First-principles data

Calculations on Cs2CaTe2 (Ibam) with r2SCAN meta-GGA yield an E_form of -1.50 eV per atom.
Calculations on BiSi2Se6 (P-1) with r2SCAN meta-GGA yield a calculated density of 4.44 g/cc, an E_hull (compound itself excluded from the hull) of 10 meV atom⁻¹ and an E_coh of 3.44 eV per atom.
Calculations on La2PtBiSb (P3m1) with r2SCAN+D4 yield a volume of 30.1 Å3/atom.
Calculations on monoclinic TlPr2MnTe5 (No. 12) with r2SCAN meta-GGA yield an E_form of -1.10 eV per atom.
With r2SCAN meta-GGA, we obtain for monoclinic CoSc2VN4 (No. 14) a calculated band gap Eg of 0.00 eV.
With r2SCAN+rVV10, we obtain for tetragonal InReS3 (No. 119) an E_form of -0.55 eV per atom.
Calculations on cubic ZrAsF (No. 198) with r2SCAN+rVV10 yield a calculated band gap Eg of 1.13 eV.
Calculations on orthorhombic Na2C2 (No. 71) with diffusion Monte Carlo on cohesion (with LDA's fixed nodes) yield a diffusion Monte Carlo cohesive energy of 4.28 eV per atom.
With DFT-LDA, we obtain for tetragonal LaMn2Si2 (No. 139) a noncollinear (NCL) energy gain ΔE vs. the lowest collinear (CL) state of 38.6 meV per magnetic atom, a noncollinear stabilization energy with the crystal structure held fixed of 38.6 meV per magnetic atom, an E(lowest coplanar or collinear) − E(noncoplanar) of 0.0 meV per magnetic atom, an energy lowering from the trial's own spin structure to the most stable one found, whether collinear or non-collinear of 38.6 meV per magnetic atom, an angle between the closest noncollinear magnetic moments of 111 degrees and a net magnetic moment per magnetic atom with unconstrained spin directions of 1.56 μB.
Calculations on orthorhombic Th2IrS (No. 63) with r2SCAN meta-GGA yield a volume of 23.9 Å3/atom.
With r2SCAN meta-GGA, we obtain for NiAlS2 (I212121) a calculated density of 3.50 g/cc, an E_hull (compound itself excluded from the hull) of 52 meV atom⁻¹ and an E_coh of 4.40 eV per atom.
Calculations on ZrTi2Fe2Rh3Sn3 (Imm2) (double counting: fixed, bands: r2scan, kelvin: 600) with r2SCAN+DMFT at 600 K with a fixed double counting, paramagnetic yield a paramagnetic DMFT band gap of 0.0 eV, a largest dynamically screened local magnetic moment along a single axis in the paramagnetic phase (DMFT) of 0.91 μB and a largest instantaneous local magnetic moment along one axis from DMFT of 1.85 μB.
Calculations on tetragonal InRhVO6 (No. 102) with r2SCAN meta-GGA yield a net magnetization of 0.11 μB/atom.
Calculations on Na2FeRh3O7 (P63/mmc) with r2SCAN+U yield an E_form of -1.37 eV per atom.
With r2SCAN meta-GGA, we obtain for Nb2Mn4Si5 (Ibam) a bulk modulus of 155 GPa.
Calculations on Cu2NOF5 (Cc) with r2SCAN+rVV10 yield an E_form of -1.40 eV per atom.
In experiments on CaSe (Fm-3m), the density is 3.82 g/cm³ and the cohesive energy is 776 kJ/mol (heats of formation). Calculations on CaSe (P63/mmc) with r2SCAN meta-GGA yield a calculated density of 3.73 g/cc, an E_hull (compound itself excluded from the hull) of 77 meV atom⁻¹ and an E_coh of 4.55 eV per atom.
With r2SCAN+rVV10, we obtain for cubic TlCrTe2 (No. 227) a calculated density of 7.66 g/cc, an E_hull (compound itself excluded from the hull) of 58 meV atom⁻¹, an E_coh of 3.15 eV per atom and an electronic density of states at the Fermi level N(EF) of 0.45 per eV per atom.
With r2SCAN meta-GGA, we obtain for hexagonal Ni2VSi (No. 194) an E_form of -0.42 eV per atom.
Calculations on TaSe5 (P21) (no spin) with r2SCAN+rVV10 yield a volume of 26.6 Å3/atom.
With r2SCAN meta-GGA, we obtain for tetragonal Nb5MoSb2 (No. 132) a volume of 18.0 Å3/atom.
Calculations on triclinic YTi4N5 (No. 2) with r2SCAN meta-GGA yield a volume of 11.0 Å3/atom.
Calculations on the (101) facet of tetragonal NaLiHgO2 (No. 129) with r2SCAN meta-GGA yield a surface energy σ of 0.45 J/m^2.
Calculations on the (201) facet of tetragonal ZrFe3Co8Al4 (No. 123) with r2SCAN meta-GGA yield a surface energy σ of 2.53 J/m^2.
With r2SCAN meta-GGA, we obtain for monoclinic Sr4ZrN4 (No. 14) (nonmagnetic calculation) a volume of 19.7 Å3/atom.
Experimentally, AgAlO2 (orthorhombic β, Pna21) has a band gap of 2.95 eV. With HSE06 hybrid DFT, we obtain for AgAlO2 (P63/mmc) a calculated band gap Eg of 2.84 eV.
Calculations on triclinic NiPtGeO5 (No. 2) with r2SCAN+U yield a calculated density of 7.58 g/cc and an E_hull (compound itself excluded from the hull) of 84 meV atom⁻¹.
Experimentally, Bi2O3 (P21/c) has a cohesive energy of 3.61 eV per atom (heats of formation). Experimentally, Bi2O3 (monoclinic, P21/c) has a density of 9200 kg/m³. With r2SCAN meta-GGA, we obtain for trigonal Bi2O3 (No. 154) a calculated density of 6.89 g/cc, an E_hull (compound itself excluded from the hull) of 106 meV atom⁻¹ and an E_coh of 3.80 eV per atom.
Calculations on triclinic PtSc2S4 (No. 2) with r2SCAN+rVV10 yield a calculated smallest direct band-gap energy Eg,dir of 0.66 eV.
Calculations on monoclinic RhAu3Sb2 (No. 11) with r2SCAN+rVV10 yield an E_form of -0.10 eV per atom.
With r2SCAN meta-GGA, we obtain for cubic ScRh2 (No. 227) a volume of 16.2 Å3/atom.
With r2SCAN+rVV10, we obtain for SiCO4 (P-3m1) an E_form of -2.18 eV per atom.